DFT results

crystal & symmetry & system & theory & remark & electron affinity [eV] \\
\hline
Na3Ba3AsSb2 & - & (10-10) film, about 7 Å thick (on the ordered crystal's own axes), with Sr for the outermost Ba & r²SCAN & - & 2.86 \\
BeCd₃S₂Te₂ & #160 & (112̄0)-oriented surface, 10.5 Å thick film & r²SCAN & - & 3.92 \\
ordered PtSe₁.₄Te₀.₆ & #8 & two-dimensional (2D) nanosheet, thickness 1 layer & LDA & doubtful & 4.73 \\
magnesium orthovanadate & #166 & (0001)-oriented surface, 13.7 Å thick film & HSEsol & - & 5.11 \\
GaSF & #156 & two-dimensional (2D) nanosheet, thickness of 2 layers & TASK & doubtful & 2.40 \\
MgCd₂S₃ & #36 & (010)-oriented surface, 7.1 Å thick film & HSE & - & 3.63 \\
Ga2AlN2P & Imm2 & (100) surface, 5.1 Å film & PBEsol+D3(BJ) & - & 4.18 \\
magnesium tin nitride & #33 & (100)-oriented surface, 5.9 Å thick film & HSE & - & 3.97 \\
Cs2KI3 & - & (11-20) film, about 10 Å thick ({110} on the underlying cubic axes), with Na for the outermost Cs & HSE & - & 2.14 \\
Mg₂RuH₆ & #225 & (111)-oriented surface, 7.6 Å thick film & vdW-DF-C09 & - & 2.20 \\
In₈TeS₂Se₅ & - & two-dimensional (2D) nanosheet & r²SCAN & doubtful & 4.19 \\
Ga₂AlAs₃ & #5 & (100)-oriented surface, 18.0 Å thick film & HSE03 & - & 3.99 \\
Cd₂CuP₂O₈ & #2 & (001)-oriented surface, 19.5 Å thick film & GGA-PBEsol & - & 5.46 \\
Cs₂Al₂P₂S & #12 & (010)-oriented surface, 9.9 Å thick film & r²SCAN & - & 1.75 \\
Bi₂Sb₂S₃Se₃ & - & Sn on the Sb site (6-fold site) in a sheet, 1 out of 12 & HSE12s & doubtful & 4.91 \\
Sb₂SSeTe & #12 & two-dimensional (2D) nanosheet, thickness 1 layer & HISS & - & 4.53 \\